Computed values

a-HfO2 slab with 6.7 surface OH per nm², trimethylindium adsorbed on a full inhibitor layer of (dimethylamino)trimethylsilane (bound by SiMe3(NMe2) + H* → SiC3H9* + C2H7N; 2.5 per nm²), less one molecule per cell,, supercell area of 1.19 nm²
functional: transition-state theory on ωB97M-V//r2SCAN+rVV10
remark: not checked against measurements; one patch of a glass that a learned potential made; with estimated vibrations
Arrhenius activation energy of molecular desorption (250 °C): 1.30 eV
log10 of the rate constant of molecular desorption in s⁻¹ (150 °C): 4.4
log10 of the rate constant of molecular desorption in s⁻¹ (250 °C): 7.4
log10 of the rate constant of molecular desorption in s⁻¹ (350 °C): 9.4